First-principles data

According to PBEsol, the band of the O-H stretch of OH bonded to Hf and Si (one mode per cell) at the reacting site before the step Hf-O-H* + InMe3 → Hf-O-InMe2* + CH4 (earlier: HfCl4 binds at O-H and loses Cl as HCl, then H2O replaces the grafted group's Cl with OH, releasing HCl (three times)) on α-cristobalite SiO2(101) surface with 4.9 single silanol groups per nm² (1.6 nm² surface cell) (remark: not checked against measurements) has an IR intensity per cell with the field normal to the surface of 23 km/mol.